With PBEsol, from the optical spectrum, we obtain for the yttrium copper silicide Y6Cu5Si7 (P-62m, no. 189) (wavelength: 633, thickness: 10) a free-carrier plasma energy of 2.94 eV.